* Hf8C3N3 [Cm], Cm order with 67% unlike pairs: MS2 density of electronic states g(E) within roughly 0.4 eV on either side of the Fermi level 0.418 states/eV per atom
* Pb2CGe [P3m1, No. 156]: optB88-vdW density of electronic states g(E) within roughly 0.4 eV on either side of the Fermi level 0.317 states/eV per atom
* Co4NiSi10 [Immm, No. 71], pressurized to 8 GPa: r2SCAN meta-GGA density of electronic states g(E) within roughly 0.4 eV on either side of the Fermi level 0.259 states/eV per atom
* PbSi2S [Cm, No. 8], pressurized to 3 GPa: rev-vdW-DF2 density of electronic states g(E) within roughly 0.4 eV on either side of the Fermi level 0.304 states/eV per atom
* Mo2ZrN3 [P-6m2, No. 187]: RPBE density of electronic states g(E) within roughly 0.4 eV on either side of the Fermi level 0.547 states/eV per atom
* Zr2WVO8 [Cmmm, No. 65], biaxial ε∥ = -1.5%, (001) plane: LAK density of electronic states g(E) within roughly 0.4 eV on either side of the Fermi level 0.243 states/eV per atom, spin polarisation of the electronic states near the Fermi level 87.77 %, largest local magnetic moment (spin contribution) 2.288 Bohr magnetons
* KCo2Zn9 [P6/mmm]: DFT-LDA density of electronic states g(E) within roughly 0.4 eV on either side of the Fermi level 0.524 states/eV per atom
* NbSSe [P-6m2, No. 187], +1.5% biaxial strain in (0001), no Poisson relaxation: PBE+D3(BJ) (remark: doubtful) density of electronic states g(E) within roughly 0.4 eV on either side of the Fermi level 0.702 states/eV per atom